Computed values

We ran BEEF-vdW on RuRhGa2 (space group P4/mmm) and found that its elastic stiffness c13 is 132.7 GPa, its elastic stiffness c33 is 292.7 GPa, its elastic stiffness c44 is 88.85 GPa, its polycrystalline Poisson's ratio ν (Hill average) is 0.299, its aggregate compressional wave velocity VP is 5.440 km/s and its shear sound speed (polycrystalline) is 2.912 km/s.
We ran MACE-MPA-0 (machine-learned potential) on As2BaO11Ta2 (space group #166) and found that its bulk elastic modulus is 72 GPa.
We ran DFT (PBEsol) on the Hf-Ti compound HfTi2 (space group #191) and found that its intrinsic resistivity at 300 K is 45.0 μΩ cm.
We ran MACE-MPA-0 (machine-learned potential) on SrAgZnGa (space group R3m) (remark: without LO-TO splitting) and found that its highest phonon wavenumber at q = 0 (without LO–TO splitting) is 163 1/cm.
We ran LDA+U on CsFeF6 (cesium iron fluoride) (space group #166) and found that its me* is 3.21 m_e.
When ordered BeGeP1.5Sb0.5 (space group #5) (with the lattice vectors of Be2Ge2P3As) is calculated with hybrid DFT (HSE06), the computed minimum direct band gap is 1.275 eV.
When AgAlSnSe4 (silver aluminum tin selenide) (space group #82) is calculated with hybrid DFT (HSE06), the computed E_gap is 2.12 eV. As measured, AgAlSnSe4 (tetragonal) has a band gap of 1.85 eV.
When Ir (+0.8% equibiaxial strain in (111)) is calculated with GFN1-xTB (tight binding), the strain energy is 2.387 meV atom⁻¹ and the ⟨σ∥⟩ (tension positive) is 2.875 GPa.
We ran PET-OMAD-S (machine-learned potential) on BaSe3 (space group Cmcm) (remark: without LO-TO splitting) and found that its highest phonon wavenumber at q = 0 (without LO–TO splitting) is 270 1/cm.
We ran vdW-DF3-opt1 on Be2Cd3SSe4 (space group #160) and found that its cell volume per atom is 23.0 Å³ per atom.
We ran DFT-LDA on Ba2OsBiO6 (barium osmium bismuth oxide) (space group #148) (+1.5% strain along [1-100], no Poisson relaxation) (remark: not the ground state) and found that its largest on-site spin moment is 1.787 μB.
When Mg4TaPN6 (space group Cm) is calculated with DFT (r2SCAN), the ε(0) is 9.1.
We ran EAM (force field) on CoAl3 (space group Cmcm) and found that its bulk elastic modulus is 96 GPa.
We ran DFT (PBEsol) on HfZrMo2 (space group P4/mmm) and found that its near-Fermi-level density of states (DOS, window half-width ≈ 0.2 eV) is 1.599 states/eV per atom, its average vF is 4.125 10⁵ m/s, its free-carrier plasma energy averaged over all directions is 8.025 eV, its in-plane Drude plasma frequency is 7.960 eV, its c-axis unscreened plasma energy is 8.152 eV and its direction-averaged ρλ is 4.244 10⁻¹⁶ Ω m².
We ran AM05 on antiperovskite OSnSr3 (-1.6% strain applied along the [001] axis) and found that its cell volume per atom is 26.6 Å³ per atom.
We ran DFT (PBEsol) on Ge2Si3Sn (space group #44) and found that its cell volume per atom is 23.1 Å³ per atom.